Calculated properties

silicon diselenide (SiSe2) (space group Cc) was studied in DFT (PBEsol), where its Debye temperature from elastic wave velocities equals 209.4 K.
Sr2PtSe (space group R-3m) was studied in DFT (PBEsol), where its Debye temperature from elastic wave velocities equals 211.0 K.
Ba2Sb2O2Te3 (space group C2/m) was studied in DFT (PBEsol), where its Debye temperature from elastic wave velocities equals 199.8 K.
Within DFT (PBEsol), HfCoP (space group P-6m2) is found to have a Debye temperature from elastic wave velocities of 395.9 K.
Within DFT (PBEsol), TlIn4Cl2Br3 (space group C2/m) is found to have a Debye temperature from elastic wave velocities of 115.6 K.
TiSnSe2Te2 (space group C2/m) was studied in DFT (PBEsol), where its Debye temperature from elastic wave velocities equals 169.7 K.
Within DFT (PBEsol), D022 TaPt3 (space group I4/mmm) is found to have a Debye temperature from elastic wave velocities of 330.4 K.
Within r2SCAN meta-GGA, Sr2Au4ZnGaIn2 (space group C222) is found to have a Debye temperature from elastic wave velocities of 138.0 K.
Cu2CdI4 (space group P-42m) was studied in GFN1-xTB (tight binding), where its Debye temperature from elastic wave velocities equals 146.6 K.
ordered In0.25Al0.75As (space group Pm) was studied in PET-OMAD-S (machine-learned potential), where its Debye temperature from elastic wave velocities equals 316.1 K.
Within DFT (PBEsol), NaLuBi2O6 (space group R3) is found to have a Debye temperature from elastic wave velocities of 320.6 K.
ordered Ba2Sb0.5P0.5 (space group Cmcm) was studied in DFT (PBEsol), where its Debye temperature from elastic wave velocities equals 160.5 K.
Within HSE12s, LuAg2GaS4 (space group I-4) is found to have a Debye temperature from elastic wave velocities of 197.3 K.
Within r2SCAN meta-GGA, Sn3Ge2CPb2 (space group R3m) is found to have a Debye temperature from elastic wave velocities of 202.7 K.
Within DFT (PBEsol), Ti2W (space group I4/mmm) is found to have a Debye temperature from elastic wave velocities of 278.3 K.
Within PET-OMat-S (machine-learned potential), In5NAs4 (space group Imm2) is found to have a Debye temperature from elastic wave velocities of 242.0 K.
ordered Cs1.5Rb0.5Te (space group P-4m2) was studied in DFT-LDA, where its Debye temperature from elastic wave velocities equals 93.89 K.
Within r2SCAN meta-GGA, gold(III) phosphate (AuPO4) (space group C2/c) is found to have a Debye temperature from elastic wave velocities of 246.9 K.
Within DFT (PBEsol), BeMgSnSiP4 (space group I-4) is found to have a Debye temperature from elastic wave velocities of 428.3 K.
Within DFT (PBEsol), scandium(III) selenide (Sc2Se3) (space group R-3c) is found to have a Debye temperature from elastic wave velocities of 294.7 K.
ordered LiNbSe1.5Te0.5 (space group P3m1) was studied in DFT (PBEsol), where its Debye temperature from elastic wave velocities equals 337.4 K.
Mg2AgGaTe4 (space group I-42m) was studied in r2SCAN meta-GGA, where its Debye temperature from elastic wave velocities equals 187.5 K.
Within r2SCAN meta-GGA, CaBi2O6 (space group P-31m) is found to have a Debye temperature from elastic wave velocities of 339.9 K.
NaRb2TeF (space group P4/mmm) was studied in DFT (PBEsol), where its Debye temperature from elastic wave velocities equals 191.7 K.
TaNb2Ru (space group F-43m) was studied in DFT (PBEsol), where its Debye temperature from elastic wave velocities equals 374.8 K.
Within HSE06 hybrid DFT, AuCuCoSn (space group P3m1) is found to have a Debye temperature from elastic wave velocities of 185.7 K.
AgAlGeSe4 (space group I-4) was studied in DFT (PBEsol), where its Debye temperature from elastic wave velocities equals 223.2 K.
ordered Sc0.5In0.5N (space group R3m) was studied in vdW-DF-cx, where its Debye temperature from elastic wave velocities equals 385.9 K.
Within HSE06 hybrid DFT, TaRuRh2 (space group P4/mmm) is found to have a Debye temperature from elastic wave velocities of 484.4 K.
Rb2CaClI3 (space group Immm) was studied in DFT (PBEsol), where its Debye temperature from elastic wave velocities equals 121.8 K.
PbGeCl2I2 (space group P-1) was studied in rVV10, where its Debye temperature from elastic wave velocities equals 99.72 K.
barium metatantalate (BaTa2O6) (space group Pbam) was studied in DFT (PBEsol), where its Debye temperature from elastic wave velocities equals 399.6 K.